Computed values

* Cr3Mn4 (space group I4/mmm): r2SCAN+rVV10 V/N 10.8 Å^3/atom
* ordered Cd0.25Zn0.5Hg0.25Te (space group I-4): r2SCAN meta-GGA V/N 31.5 Å^3/atom
* Ta2Nb3VGe4 (space group Amm2): r2SCAN meta-GGA V/N 16.2 Å^3/atom
* HfZrCS (space group R3m): r2SCAN+rVV10 V/N 15.1 Å^3/atom
* LaIrZn (space group P-6m2): PET-OMat-S (machine-learned potential) V/N 22.3 Å^3/atom
* Pb4Cd3S3Se4 (space group Cm): SevenNet-l3i5 (machine-learned potential) V/N 26.4 Å^3/atom
* Sr2ZnSb2 (space group Cmc2_1): HSE06 hybrid DFT V/N 32.5 Å^3/atom
* cubic perovskite RbCdF3: r2SCAN+D3(BJ) V/N 17.0 Å^3/atom